Relaxed structures from a DFT study of these cases:
- solid Fe3(CO)9Te2; molecular crystal
- gaseous Fe3(CO)9Te2

They can include metastable forms, forms that only their symmetry keeps from distorting, and reference structures, such as a clean host or a free molecule. Many lattices were held, and may come from another functional.

The crystal (Fe3(CO)9Te2), relaxed in rev-vdW-DF2 with the lattice free:
{"group": "P-1", "cell": {"a": 6.915, "b": 9.261, "c": 13.056, "alpha": 94.54, "beta": 95.06, "gamma": 110.39}, "sites": [["C", "2i", 0.0928, 0.7874, 0.1262], ["C", "2i", 0.1011, 0.2693, 0.3835], ["C", "2i", 0.1316, 0.19, 0.7228], ["C", "2i", 0.2113, 0.7659, 0.3244], ["C", "2i", 0.2732, 0.0809, 0.448], ["C", "2i", 0.2955, 0.6142, 0.8141], ["C", "2i", 0.365, 0.4393, 0.1414], ["C", "2i", 0.4259, 0.1987, 0.0349], ["C", "2i", 0.4979, 0.6389, 0.6123], ["Fe", "2i", 0.1286, 0.891, 0.2486], ["Fe", "2i", 0.2849, 0.1906, 0.3432], ["Fe", "2i", 0.4347, 0.275, 0.1624], ["O", "2i", 0.0171, 0.6794, 0.5862], ["O", "2i", 0.0618, 0.7194, 0.0439], ["O", "2i", 0.118, 0.543, 0.8017], ["O", "2i", 0.2619, 0.6815, 0.3717], ["O", "2i", 0.2692, 0.0175, 0.522], ["O", "2i", 0.3025, 0.2512, 0.7078], ["O", "2i", 0.3248, 0.5475, 0.125], ["O", "2i", 0.3589, 0.5276, 0.5779], ["O", "2i", 0.4184, 0.148, 0.9493], ["Te", "2i", 0.0558, 0.1129, 0.1711], ["Te", "2i", 0.4938, 0.9372, 0.7482]]}

A free molecule (9 C, 3 Fe, 9 O and 2 Te atoms), relaxed in rev-vdW-DF2:
23
pbc="F F F"
O -2.762 0.551 -3.21
O 1.649 1.221 -3.764
O -0.081 -2.766 -3.422
O 2.841 -0.619 3.303
O 3.438 2.536 0.354
O 0.088 2.646 3.351
O -3.5 0.537 1.349
O -2.118 -2.952 -0.616
O -0.449 -1.726 3.224
C -1.746 0.261 -2.731
C 0.92 0.658 -3.056
C -0.131 -1.762 -2.843
C 2.2 -0.049 2.522
C 2.567 1.868 0.734
C 0.547 1.946 2.547
C -2.46 0.13 1.027
C -1.616 -1.989 -0.199
C -0.582 -1.229 2.182
Te -0.421 1.736 -0.371
Te 1.453 -1.094 -0.282
Fe -0.188 -0.197 -2
Fe 1.256 0.864 1.323
Fe -0.906 -0.572 0.576
